Simulation summary

Ba2YAlO5 (Imma) | LAK (remark: doubtful: it includes the strain energy of another functional's geometry) | E_f: -3.38 eV atom⁻¹
ordered PtSe1.5Te0.5 (P3m1), +1% axial strain in the [1-100] direction | r²SCAN+D3(BJ) | calculated bandgap: 0.00 eV
Ti3AlCo4 (Im-3m) | PBEsol+DMFT | maximum long-time d-shell magnetic moment in the paramagnetic phase: 0.388 Bohr magnetons | largest instantaneous d-shell moment m_inst: 1.608 Bohr magnetons | m*/m_band: 1.609
KC (P-62m) | DFT-PBEsol | static dielectric constant ε0: 8.3